Calculated properties

compound & case & functional & remark & result \\
\hline
aluminum nitride & substitutional Si on the Al site paired with a N self-interstitial, charge state +1, total spin 1/2, point group approx. Cs & DD-PBE0 on HSE06 geometries & - & net unpaired spin on all aluminum atoms combined 0.05 electrons; net unpaired spin on all nitrogen atoms combined 0.93 electrons; net unpaired spin on all silicon atoms combined 0.01 electrons \\
alpha-alumina & substitutional C on the Al site paired with substitutional Zr on the Al site, defect charge -1, electron spin 1/2, point symmetry ~C1 & DD-PBE0 on HSE06 geometries & this charge is never the stable one & net unpaired spin on all aluminum atoms combined 0.02 electrons; net unpaired spin on all carbon atoms combined 0.70 electrons; net unpaired spin on all oxygen atoms combined 0.20 electrons; net unpaired spin on all zirconium atoms combined 0.08 electrons \\